Computed values

Within LDA, Zn substituting for In in Mg2Ag2In (space group P4/mbm) (1 in 6) (remark: doubtful: it includes the strain energy of another functional's geometry) is found to have an energy of substitution of 0.50 eV.
Zr replacing W (next to 2 Mo, 1 Nb and 5 W) in monoclinic NbW₄Mo (space group C2/m) (1-in-24 replacement) was studied in SOGGA (remark: doubtful), where its density of electronic states g(E) within roughly 0.4 eV on either side of the Fermi level equals 0.468 states/eV per atom.
A neutral Pt vacancy in Nb2PtNi (space group P4/mmm) (32-atom cell) was studied in r²SCAN, where its mean outward relaxation of the nearest neighbours around the defect equals -0.033 Å and its max. displacement of host atoms equals 0.098 Å.
Within DD-PBE0, a neutral Ti vacancy defect in monoclinic TiMnO₄ (space group P2₁/c) (supercell of 36 atoms) (remark: doubtful) is found to have a computed widest band gap in the vicinity of the Fermi level of 0.359 eV.
Within r²SCAN, monoclinic GaAl₄As₄Sb (space group C2) is found to have a V/N of 24.0 Å³/atom.
Within LAK, the (11-20) surface of SrGaSiH (space group P3m1) (8.3 Å film) is found to have an IP of 4.08 eV.
Within HSE06, a (001) thin film of MgV₅Ru₆ (approx. thickness: 13 Å, orientation: {110} (parent cubic basis)) is found to have a density of electronic states g(E) within roughly 0.2 eV on either side of the Fermi level of 0.542 states/eV per atom.
Within r2SCAN+rVV10, Re replacing Cr (12-fold site) in cubic Cr₂₃C₆ (space group Fm3̄m) (1-in-23 replacement) is found to have an energy of substitution of 0.31 eV.